crystal	space group	functional	ΔE to next VB (same spin) [eV]
cubic ScCrF₆ (scandium chromium fluoride)	Fm-3m	r2SCAN+U	0.05